Simulation summary

## trigonal NiTe2(0001)/tetragonal SnO2(110) interface, coincidence cell 3
r2SCAN+rVV10 results
minimum interfacial distance: 2.16 Å
dipole potential step across the interface: -1.25 eV

## cubic LiBr(100)/orthorhombic Bi2SiO5(100) interface
r2SCAN+rVV10 results
minimum interfacial distance: 1.94 Å
dipole potential step across the interface: -0.274 eV

## rock-salt KF(100)/cubic Cu3TaS4(100) interface
r2SCAN+rVV10 results
minimum interfacial distance: 1.87 Å

## I4/mmm MoSi2(001) on R-3c GaF3(11-20), fit 2
r2SCAN+rVV10 results
minimum interfacial distance: 1.61 Å
dipole potential step across the interface: -2.43 eV